{"compound": "kesterite Cu₂ZnGeS₄", "system": "(100) in-plane biaxial strain of +3%, no out-of-plane cell relaxation", "method": "r2SCAN", "strain energy per atom [meV atom⁻¹]": 17.65, "avg. in-plane stress (+ = tension) [GPa]": 4.744}
{"compound": "Mg2Zn2S3Te", "space_group": "Amm2", "system": "-3.6% uniaxial strain along [010], other dimensions held", "method": "r2SCAN+D3(BJ)", "strain energy per atom [meV atom⁻¹]": 10.16, "longitudinal stress in uniaxial tension (+) or compression (−) [GPa]": -4.014}
{"compound": "BaSeBr", "space_group": "Immm", "system": "-3% strain applied along the [010] axis", "method": "PBEsol", "strain energy per atom [meV atom⁻¹]": 1.961, "longitudinal stress in uniaxial tension (+) or compression (−) [GPa]": -0.598}
{"compound": "Si₅C₃", "space_group": "R3m", "system": "+2% strain applied along the [0001] axis", "method": "r2SCAN+D3(BJ)-ATM", "remark": "doubtful", "strain energy per atom [meV atom⁻¹]": 6.785}
{"compound": "Ba₂CaWO₆", "space_group": "C2/m", "system": "+1% strain applied along the [001] axis", "method": "rev-vdW-DF2", "strain energy per atom [meV atom⁻¹]": 0.772, "longitudinal stress in uniaxial tension (+) or compression (−) [GPa]": 1.695}
{"compound": "ScIn₃GaN₅", "space_group": "R3m", "system": "(0001) in-plane biaxial strain of -2.25%, no out-of-plane cell relaxation", "method": "PBEsol", "strain energy per atom [meV atom⁻¹]": 16.30, "avg. in-plane stress (+ = tension) [GPa]": -8.450}
{"compound": "CdSn₂I₆", "space_group": "C2/m", "system": "-0.5% strain applied along the [100] axis", "method": "r2SCAN+rVV10", "strain energy per atom [meV atom⁻¹]": 0.058, "longitudinal stress in uniaxial tension (+) or compression (−) [GPa]": -0.076}
{"compound": "rock salt SrO", "space_group": "Fm-3m", "system": "+1.5% strain applied along the [001] axis", "method": "PET-OMat-S (machine-learned potential)", "strain energy per atom [meV atom⁻¹]": 1.524, "longitudinal stress in uniaxial tension (+) or compression (−) [GPa]": 1.833}
{"compound": "NaFeS₃", "space_group": "R-3", "system": "under biaxial strain of +1% in the (0001) plane", "method": "PET-MAD-S 1.6 (machine-learned potential)", "remark": "doubtful: it relaxed to a cell whose proportions differ from the given one's by over 8%", "strain energy per atom [meV atom⁻¹]": 1.031, "avg. in-plane stress (+ = tension) [GPa]": 0.872}
{"compound": "Sn₂PtSe₆", "space_group": "P-31m", "system": "under biaxial strain of -0.75% in the (0001) plane", "method": "rVV10", "strain energy per atom [meV atom⁻¹]": 0.991, "avg. in-plane stress (+ = tension) [GPa]": -0.823}
{"compound": "zinc-blende ZnS", "space_group": "F-43m", "system": "+2% biaxial strain in the (110) plane", "method": "Stillinger-Weber (force field)", "strain energy per atom [meV atom⁻¹]": 4.684, "avg. in-plane stress (+ = tension) [GPa]": 1.907}
{"compound": "Bi₃InS₆", "space_group": "R3m", "system": "(0001) in-plane biaxial strain of +4.5%, no out-of-plane cell relaxation", "method": "r2SCAN+D3(BJ)", "strain energy per atom [meV atom⁻¹]": 37.64, "avg. in-plane stress (+ = tension) [GPa]": 4.854}
{"compound": "monoclinic Ag₂CO₃", "system": "under biaxial strain of -0.75% in the (010) plane", "method": "PET-OMat-S+D3(BJ) (machine-learned potential)", "strain energy per atom [meV atom⁻¹]": 0.431, "avg. in-plane stress (+ = tension) [GPa]": -0.726}
{"compound": "open-framework Si (Si24)", "space_group": "Cmcm", "system": "-1% biaxial strain in the (010) plane", "method": "SCAN+rVV10", "strain energy per atom [meV atom⁻¹]": 2.667, "avg. in-plane stress (+ = tension) [GPa]": -1.959}
{"compound": "clausthalite (PbSe)", "system": "under +1.5% shear between [110] and [001]", "method": "MACE-MPA-0 (machine-learned potential)", "strain energy per atom [meV atom⁻¹]": 0.304, "shear component of the stress tensor [GPa]": 0.215}
{"compound": "NiAuPb2", "space_group": "P-3m1", "system": "-3.6% biaxial strain in the (10-10) plane", "method": "r2SCAN", "remark": "doubtful", "strain energy per atom [meV atom⁻¹]": 22.00}
{"compound": "InAlTe₃", "space_group": "P2₁/m", "system": "under +1.2% shear between [010] and [001]", "method": "r2SCAN+D3(BJ)", "strain energy per atom [meV atom⁻¹]": 0.098, "shear component of the stress tensor [GPa]": 0.074}
{"compound": "KAlSeTe", "space_group": "I212121", "system": "+3.6% uniaxial strain along [010], other dimensions held", "method": "MACE-MPA-0 (machine-learned potential)", "strain energy per atom [meV atom⁻¹]": 5.870, "longitudinal stress in uniaxial tension (+) or compression (−) [GPa]": 1.532}
{"compound": "CaSnS₂", "space_group": "P4/mmm", "system": "under biaxial strain of -3% in the (001) plane", "method": "r2SCAN", "strain energy per atom [meV atom⁻¹]": 22.84, "avg. in-plane stress (+ = tension) [GPa]": -5.533}
{"compound": "TaMo₈", "space_group": "I4/mmm", "system": "under +1.5% shear between [001] and [100]", "method": "EAM (force field)", "strain energy per atom [meV atom⁻¹]": 1.228, "shear component of the stress tensor [GPa]": 1.658}
{"compound": "AlBNAs", "space_group": "R3m", "system": "under biaxial strain of -3% in the (11-20) plane", "method": "PBEsol", "strain energy per atom [meV atom⁻¹]": 27.14, "avg. in-plane stress (+ = tension) [GPa]": -11.94}
{"compound": "GaAl₃P₂Sb₂", "space_group": "P-4m2", "system": "under uniaxial strain of +2% in the [001] direction, other dimensions fixed", "method": "MS-B86bl", "strain energy per atom [meV atom⁻¹]": 2.109, "longitudinal stress in uniaxial tension (+) or compression (−) [GPa]": 2.023}
{"compound": "Cd₂Sc₃InO₈", "space_group": "R-3m", "system": "under biaxial strain of -3.6% in the (0001) plane", "method": "SevenNet-0 (machine-learned potential)", "strain energy per atom [meV atom⁻¹]": 25.25, "avg. in-plane stress (+ = tension) [GPa]": -8.389}
{"compound": "Ag₂HgSiSe₃Te", "space_group": "Cm", "system": "(001) in-plane biaxial strain of +1.5%, no out-of-plane cell relaxation", "method": "PET-OMat-S (machine-learned potential)", "strain energy per atom [meV atom⁻¹]": 3.470, "avg. in-plane stress (+ = tension) [GPa]": 1.253}
{"compound": "Zr₃Co", "space_group": "Cmcm", "system": "under +0.75% shear between [010] and [001]", "method": "EAM (force field)", "remark": "doubtful: it relaxed to a cell whose proportions differ from the given one's by over 8%", "strain energy per atom [meV atom⁻¹]": 0.176, "shear component of the stress tensor [GPa]": 0.381}
{"compound": "LaAu₂Zn₂", "space_group": "I4/mmm", "system": "+1.5% strain applied along the [001] axis", "method": "MACE-MPA-0 (machine-learned potential)", "strain energy per atom [meV atom⁻¹]": 0.450, "longitudinal stress in uniaxial tension (+) or compression (−) [GPa]": 0.474}
{"compound": "Cd₃HgSb₄As₄", "space_group": "R3m", "system": "under biaxial strain of +4.5% in the (0001) plane", "method": "r2SCAN-L", "remark": "doubtful", "strain energy per atom [meV atom⁻¹]": 17.17}
{"compound": "alpha-As₂Se₃", "system": "-3% strain applied along the [001] axis", "method": "MACE-MPA-0+D3(BJ) (machine-learned potential)", "remark": "doubtful: it relaxed to a cell whose proportions differ from the given one's by over 8%", "strain energy per atom [meV atom⁻¹]": 4.737, "longitudinal stress in uniaxial tension (+) or compression (−) [GPa]": -1.923}
{"compound": "Au₃In", "space_group": "Pmmn", "system": "under biaxial strain of +1.5% in the (001) plane", "method": "r2SCAN", "remark": "doubtful", "strain energy per atom [meV atom⁻¹]": 3.252}
{"compound": "BeHg3S4", "space_group": "I-42m", "system": "-1% biaxial strain in the (001) plane", "method": "r2SCAN+D3(BJ)-ATM", "strain energy per atom [meV atom⁻¹]": 0.923, "avg. in-plane stress (+ = tension) [GPa]": -0.672}
{"compound": "ordered Sc₀.₇₅Ga₀.₂₅N", "space_group": "Pmmm", "system": "(010) in-plane biaxial strain of +2.4%, no out-of-plane cell relaxation", "method": "PET-OMat-S (machine-learned potential)", "strain energy per atom [meV atom⁻¹]": 17.41, "avg. in-plane stress (+ = tension) [GPa]": 9.766}
{"compound": "tetragonal GeO₂", "system": "under +4.5% shear between [001] and [110]", "method": "r2SCAN+D3(BJ)", "strain energy per atom [meV atom⁻¹]": 9.445, "shear component of the stress tensor [GPa]": 7.280}